{"formula": "PrCoMnSi2", "sg": "I-4m2, #119", "xc": "PET-OMat-S (machine-learned potential)", "elastic constant C44 [GPa]": 87.98}
{"formula": "BiSbSTe2", "sg": "R3m, #160", "xc": "MACE-MPA-0+D3(BJ) (machine-learned potential)", "elastic constant C44 [GPa]": 24.85, "Poisson's ratio (Hill average)": 0.308}
{"formula": "ordered Sc0.8In0.2N", "sg": "I4/m, #87", "xc": "PET-OMAD-S (machine-learned potential)", "elastic constant C44 [GPa]": 143.0, "Poisson's ratio (Hill average)": 0.222, "longitudinal speed of sound in a polycrystal [km/s]": 8.419, "transverse speed of sound in a polycrystal [km/s]": 5.034, "elastic Debye temperature [K]": 736.5}
{"formula": "corundum-type In2O3", "xc": "MACE-MPA-0 (machine-learned potential)", "elastic constant C44 [GPa]": 60.37, "Poisson's ratio (Hill average)": 0.320, "longitudinal speed of sound in a polycrystal [km/s]": 5.801, "transverse speed of sound in a polycrystal [km/s]": 2.984, "elastic Debye temperature [K]": 420.6}
{"formula": "La3In4I", "sg": "I4/mcm", "xc": "MACE-MPA-0 (machine-learned potential)", "elastic constant C44 [GPa]": 25.24, "highest zone-centre vibration of the computed cell [cm⁻¹]": 162.6}
{"formula": "YCo3NiB", "sg": "P6/mmm, #191", "xc": "SevenNet-l3i5 (machine-learned potential)", "elastic constant C44 [GPa]": 57.54, "highest zone-centre vibration of the computed cell [cm⁻¹]": 609.2, "energy of mixing from YNi4B and YCo4B in the P6/mmm structure [meV/atom]": 10.98, "Poisson's ratio (Hill average)": 0.354, "longitudinal speed of sound in a polycrystal [km/s]": 5.702, "transverse speed of sound in a polycrystal [km/s]": 2.712}
{"formula": "Rb2AgSbI6", "sg": "P4/mmm, #123", "xc": "PET-MAD-S 1.6 (machine-learned potential)", "elastic constant C44 [GPa]": 3.94, "highest zone-centre vibration of the computed cell [cm⁻¹]": 124.2, "Poisson's ratio (Hill average)": 0.325, "longitudinal speed of sound in a polycrystal [km/s]": 2.494, "transverse speed of sound in a polycrystal [km/s]": 1.271, "elastic Debye temperature [K]": 120.5}
{"formula": "SrFeCO2", "sg": "P4/mmm, #123", "xc": "PET-OMat-S (machine-learned potential)", "elastic constant C44 [GPa]": 25.61}
{"formula": "Pb4SnSeTe4", "sg": "R3m", "xc": "PET-OMAD-S (machine-learned potential)", "elastic constant C44 [GPa]": 40.51, "Poisson's ratio (Hill average)": 0.293, "longitudinal speed of sound in a polycrystal [km/s]": 2.949, "transverse speed of sound in a polycrystal [km/s]": 1.595, "elastic Debye temperature [K]": 167.1}
{"formula": "ordered Hf0.5Zr0.125Ti0.375S2", "sg": "P-3m1, #164", "xc": "PBE+D3(BJ)", "elastic constant C44 [GPa]": 13.96, "highest zone-centre vibration of the computed cell [cm⁻¹]": 353.4}
{"formula": "ordered Na1.5Li1.5Bi", "sg": "P-6m2, #187", "xc": "MACE-MPA-0 (machine-learned potential)", "elastic constant C44 [GPa]": 8.55}
{"formula": "Fe3Co10Ni", "sg": "P3m1, #156", "xc": "MACE-MPA-0 (machine-learned potential)", "elastic constant C44 [GPa]": 47.40}